decomposition of surface-bound SiHCl3 to surface-bound SiCl3 and H on Si-terminated ZrSi2(021) (c < a < b) by harmonic transition-state theory on RPBE//rev-vdW-DF2 (remark: the reactant is unbound in this method, so this means little) -> log10(k1/s⁻¹), forward step, T = 200 °C 8.1, log10(k1/s⁻¹), forward step, T = 300 °C 8.8, log10(k1/s⁻¹), forward step, T = 400 °C 9.3
elementary step CH3OH* → CH3* + OH* on Mo(321) at an F precoverage of 10.8 nm⁻², lateral cell area: 1.11 nm² by harmonic transition-state theory on r2SCAN+rVV10//rev-vdW-DF2 (remark: the same calculation in rev-vdW-DF2 missed its lab check on clean surfaces' barriers; a structure isn't fully relaxed) -> log10(k1/s⁻¹), forward step, T = 200 °C 7.8, log10(k1/s⁻¹), forward step, T = 300 °C 9.2, log10(k1/s⁻¹), forward step, T = 400 °C 10.3, log10 of the reverse reaction rate per site in s⁻¹ at unit coverages and 300 °C -2.0, log10 of the reactive sticking probability at 300 °C, assuming no blocking by the layer -2.3
IrCl3(ads) → IrCl2(ads) + Cl(ads) on Si-terminated IrSi(011), axes b < a < c, at an H precoverage of 12.7 nm⁻², lateral cell area: 1.57 nm² by harmonic transition-state theory on rev-vdW-DF2 (remark: this method missed its lab check on clean surfaces' barriers; it may split as it lands; the barrier may be too high, as the path starts above the reactants' lowest state; no saddle, and the path may rise further; may be too fast, as any rise to the separated fragments isn't counted) -> log10(k1/s⁻¹), forward step, T = 200 °C 3.0, log10(k1/s⁻¹), forward step, T = 300 °C 4.8, log10(k1/s⁻¹), forward step, T = 400 °C 6.1
reaction of adsorbed C6H6 with adsorbed O to form adsorbed cyclic CCHCHCHCHCH and adsorbed OH on Ir(100) by harmonic transition-state theory on RPBE//rev-vdW-DF2 -> log10 of the site-normalized forward rate constant in s⁻¹ at unit coverages, 200 °C 0.7, log10 of the site-normalized forward rate constant in s⁻¹ at unit coverages, 300 °C 2.7, log10 of the site-normalized forward rate constant in s⁻¹ at unit coverages, 400 °C 4.1, log10 of the reverse reaction rate per site in s⁻¹ at unit coverages and 300 °C 8.4